{"compound": "ordered AlTe0.5Se0.5", "system": "Sb incorporated on the Se sublattice in a sheet, 1 in 9", "method": "PBEsol", "net spin moment of the cell [μB]": 1, "largest spin moment on one atom [μB]": 0.190}